{"compound": "Cu3Au-type Ni3In", "system": "+2% uniaxial strain along [110], other dimensions held", "method": "DFT (PBEsol)", "density of states within about 0.2 eV of the Fermi level [states/eV per atom]": 1.049, "mean Fermi velocity [10⁵ m/s]": 2.268, "spin polarisation near the Fermi level [%]": -47.79, "largest spin moment on one atom [μB]": 0.257, "energy relative to the unstrained cell [meV/atom]": 4.398, "uniaxial stress, positive in tension [GPa]": 5.426}
{"compound": "Na2GeN2", "space_group": "I4/mmm", "system": "-1.5% biaxial strain in the (100) plane", "method": "HSE06 hybrid DFT", "volume [Å³/atom]": 16.1}
{"compound": "TaIrCu2", "space_group": "I4/mmm, #139", "method": "r2SCAN meta-GGA", "resistivity times mean free path, ρλ (in the basal plane) [10⁻¹⁶ Ω m²]": 7.650, "resistivity times mean free path, ρλ (along c) [10⁻¹⁶ Ω m²]": 33.84}
{"compound": "KLaTe2", "space_group": "R3m, #160", "method": "PBE0", "theoretical band gap [eV]": 2.98}